| crystal | case | functional | d_min(C_ads-W_surf) [Å] |
|---|---|---|---|
| acetone adsorbed on bare W(110) | coverage 0.88 per nm², intact | rev-vdW-DF2 | 2.19 |